{"compound": "La2ZnPtO6", "space_group": "P21/c", "method": "r²SCAN", "coherence fraction κ_C/(κ_P + κ_C) at 300 K from r2SCAN BTE calculations [%]": 10, "κ_L,max/κ_L,min (r2SCAN, 300 K)": 1.3, "lowest directional κ_L at 300 K (r2SCAN) [W m⁻¹ K⁻¹]": 3.46, "mean relative phonon linewidth at 300 K (r2SCAN) [%]": 3.0, "phonon thermal conductivity κ_ph in the direction where it is highest, from the Boltzmann equation with r2SCAN at 300 K [W m⁻¹ K⁻¹]": 4.47, "phonon mean-free-path at a normalised accumulated thermal conductivity of 0.5 at 300 K (Peierls–Boltzmann equation, r²SCAN) [nm]": 34.2}
{"compound": "alpha-strontium metatantalate", "method": "Boltzmann equation in r²SCAN", "coherence fraction κ_C/(κ_P + κ_C) at 300 K from r2SCAN BTE calculations [%]": 11, "average κ_L (r2SCAN, 300 K) [W m⁻¹ K⁻¹]": 5, "lowest directional κ_L at 300 K (r2SCAN, phonon BTE) [W m⁻¹ K⁻¹]": 3.54, "r2SCAN Boltzmann-equation mean phonon linewidth relative to frequency at 300 K [%]": 2.1}
{"compound": "thorium nitride chloride (ThNCl)", "space_group": "P4/nmm", "method": "r²SCAN", "coherence fraction κ_C/(κ_P + κ_C) at 300 K from r2SCAN BTE calculations [%]": 2, "lattice thermal conductivity anisotropy ratio κ_max/κ_min at 300 K (BTE, r2SCAN)": 6.01, "lowest directional κ_L at 300 K (r2SCAN, phonon BTE) [W m⁻¹ K⁻¹]": 1.83, "r2SCAN Boltzmann-equation mean phonon linewidth relative to frequency at 300 K [%]": 1.6, "phonon thermal conductivity κ_ph in the direction where it is highest, from the Boltzmann equation with r2SCAN at 300 K [W m⁻¹ K⁻¹]": 11.01, "phonon mean-free-path at a normalised accumulated thermal conductivity of 0.5 at 300 K (Peierls–Boltzmann equation, r²SCAN) [nm]": 14.8}
{"compound": "BeKB3N4", "space_group": "Pmc2_1", "method": "Boltzmann equation in r²SCAN", "coherence fraction κ_C/(κ_P + κ_C) at 300 K from r2SCAN BTE calculations [%]": 4, "mean κ_lat at T = 300 K obtained by solving the phonon Boltzmann equation with r2SCAN force constants [W m⁻¹ K⁻¹]": 20.92, "mean relative phonon linewidth at 300 K (r2SCAN) [%]": 2.7}
{"compound": "MgLuLiN2", "space_group": "P3m1", "method": "Boltzmann equation in r²SCAN", "coherence fraction κ_C/(κ_P + κ_C) at 300 K from r2SCAN BTE calculations [%]": 5, "average κ_L (r2SCAN, 300 K) [W m⁻¹ K⁻¹]": 8.5, "lattice thermal conductivity anisotropy ratio κ_max/κ_min at 300 K (BTE, r2SCAN)": 3.76, "lowest directional κ_L at 300 K (r2SCAN, phonon BTE) [W m⁻¹ K⁻¹]": 3.00, "r2SCAN Boltzmann-equation mean phonon linewidth relative to frequency at 300 K [%]": 1.5}
{"compound": "karrooite (magnesium dititanate)", "method": "Boltzmann equation in r²SCAN", "coherence fraction κ_C/(κ_P + κ_C) at 300 K from r2SCAN BTE calculations [%]": 7, "average κ_L (r2SCAN, 300 K) [W m⁻¹ K⁻¹]": 10.0, "lattice thermal conductivity anisotropy ratio κ_max/κ_min at 300 K (BTE, r2SCAN)": 1.18, "lowest directional κ_L at 300 K (r2SCAN, phonon BTE) [W m⁻¹ K⁻¹]": 9.27, "r2SCAN Boltzmann-equation mean phonon linewidth relative to frequency at 300 K [%]": 2.9}
{"compound": "double perovskite strontium yttrium tantalate", "method": "Boltzmann equation in r²SCAN", "coherence fraction κ_C/(κ_P + κ_C) at 300 K from r2SCAN BTE calculations [%]": 16, "average κ_L (r2SCAN, 300 K) [W m⁻¹ K⁻¹]": 3.14, "lattice thermal conductivity anisotropy ratio κ_max/κ_min at 300 K (BTE, r2SCAN)": 1.11, "lowest directional κ_L at 300 K (r2SCAN, phonon BTE) [W m⁻¹ K⁻¹]": 3.02, "r2SCAN Boltzmann-equation mean phonon linewidth relative to frequency at 300 K [%]": 3.1}
{"compound": "FeSbS", "space_group": "P2_1/c", "method": "r²SCAN", "coherence fraction κ_C/(κ_P + κ_C) at 300 K from r2SCAN BTE calculations [%]": 1, "lattice thermal conductivity anisotropy ratio κ_max/κ_min at 300 K (BTE, r2SCAN)": 1.22, "lowest directional κ_L at 300 K (r2SCAN, phonon BTE) [W m⁻¹ K⁻¹]": 15.32, "r2SCAN Boltzmann-equation mean phonon linewidth relative to frequency at 300 K [%]": 0.4, "phonon thermal conductivity κ_ph in the direction where it is highest, from the Boltzmann equation with r2SCAN at 300 K [W m⁻¹ K⁻¹]": 18.70, "phonon mean-free-path at a normalised accumulated thermal conductivity of 0.5 at 300 K (Peierls–Boltzmann equation, r²SCAN) [nm]": 124.3}